Calculated properties

1. Ga4TeSe2S in P3m1: PBE+D3(BJ) lattice constant a 3.818 Å, lattice constant c 16.01 Å, density 4.902 g/cm³, mean distance to the nearest neighbour 2.473 Å
2. Pb6S5Se in P2/m: r2SCAN meta-GGA lattice constant a 7.356 Å, lattice constant b 4.248 Å, lattice constant c 10.41 Å, density 7.568 g/cm³, mean distance to the nearest neighbour 2.991 Å, β of the conventional cell 90.01 °
3. FeCo2Ni in I4/mmm: DFT (PBE) lattice constant a 3.532 Å, lattice constant c 7.114 Å, density 8.697 g/cm³, mean distance to the nearest neighbour 2.497 Å
4. GaAlBi2 in P3m1, +3% equibiaxial strain in (0001): DFT (PBEsol) lattice constant a 4.604 Å, lattice constant c 7.252 Å, density 6.418 g/cm³, mean distance to the nearest neighbour 2.768 Å, shortest distance from Bi to its first shell of neighbours 2.761 Å, longest distance from Bi to its first shell of neighbours 2.795 Å